* orthorhombic SrScCuTe₃ (Cmcm): PET-OMAD-S (machine-learned potential) bulk modulus 42 GPa
* monoclinic ordered In₀.₁₂₅Ga₀.₈₇₅Se₀.₅S₀.₅ (Pm), neutral interstitial gallium, 32 atoms/cell: HSE06+D3(BJ) calculated widest gap near the Fermi level 1.692 eV, calculated gap between filled and empty levels 0.000 eV
* PdSnS (P213), neutral S-on-Pd antisite, 24-atom cell, from the pure elements: PBEsol defect formation energy 1.20 eV
* PdAu3Cu2In3 (P-62m): PET-MAD-S 1.6 (machine-learned potential) shear modulus (Hill average) 18.68 GPa, Young's modulus (Hill average) 52.56 GPa, elastic constant C11 140.5 GPa, elastic constant C12 95.18 GPa, elastic constant C13 75.93 GPa, elastic constant C33 98.98 GPa